DFT results

Mn₂Fe₄PdNi₅ (space group #10), neutral V_Fe (next to 2 Fe, 2 Mn and 8 Ni), 24-atom supercell, elemental reference states; PET-OMat-S (machine-learned potential); energy of formation 1.51 eV
V₃Mo₅N₈ (space group #164), Cl_N (next to 3 Mo and 3 V), 1 of 16 replaced; DFT (PBEsol); energy of substitution 3.08 eV